Computed values

Q: What does GGA-PBEsol give for Sr2LuSbO6 (C2/m, no. 12) (remark: without LO-TO splitting)?
A: The highest-frequency Γ mode without LO–TO splitting is 739 cm-1.

Task: estimate the GGA-PBEsol result for SrNi2Si2N (I4/mmm, no. 139) (under uniaxial strain of +3% in the [100] direction, other dimensions fixed) (remark: without LO-TO splitting).
Answer: highest-frequency Γ mode without LO–TO splitting 917 cm-1

Q: What does SevenNet-l3i5 (machine-learned potential) give for Ni6SnSb (P-6m2, no. 187) (remark: without LO-TO splitting)?
A: The highest-frequency Γ mode without LO–TO splitting is 251 cm-1.

Task: estimate the r²SCAN result for NaCd2GaSe4 (I-4, no. 82) (remark: without LO-TO splitting).
Answer: highest-frequency Γ mode without LO–TO splitting 238 cm-1

Task: estimate the HSE result for Pb4CdS3Se2 (I4mm, no. 107) (biaxial ε_∥ = +1.5%, (110) plane) (remark: without LO-TO splitting).
Answer: highest-frequency Γ mode without LO–TO splitting 227 cm-1

Task: estimate the GGA-PBEsol result for purple plague (AuAl2) (Fm-3m) (remark: without LO-TO splitting).
Answer: highest-frequency Γ mode without LO–TO splitting 266 cm-1

Task: estimate the PET-OMAD-S+D3(BJ) (machine-learned potential) result for Zn2Al2Se3Te2 (P-3m1, no. 164) (remark: without LO-TO splitting).
Answer: highest-frequency Γ mode without LO–TO splitting 468 cm-1

Task: estimate the GGA-PBEsol result for Nb3Mo5 (Im-3m) (remark: without LO-TO splitting).
Answer: highest-frequency Γ mode without LO–TO splitting 266 cm-1

Q: What does MACE-MPA-0 (machine-learned potential) give for AuGaTe2 (I-42d) (+3.6% uniaxial strain along [110], other dimensions held) (remark: without LO-TO splitting)?
A: The highest-frequency Γ mode without LO–TO splitting is 169 cm-1.

Task: estimate the HSE result for Y2ZnPt3 (R-3m, no. 166) (using the Y2ZnNi3 cell parameters) (remark: without LO-TO splitting).
Answer: highest-frequency Γ mode without LO–TO splitting 328 cm-1

Task: estimate the HSE result for Mg3Y4Al (P4/mmm, no. 123) (remark: without LO-TO splitting).
Answer: highest-frequency Γ mode without LO–TO splitting 231 cm-1

Q: What does r²SCAN+D3(BJ)-ATM give for ScGaO3 (R32, no. 155) (remark: without LO-TO splitting)?
A: The highest-frequency Γ mode without LO–TO splitting is 670 cm-1.